Calculated properties

Compound	Symmetry	Case	Functional	Ionization energy [eV]
Ir1 P1 Sb1	P2₁/c, No. 14	(010) slab, 12.3 Å film	LDA	5.12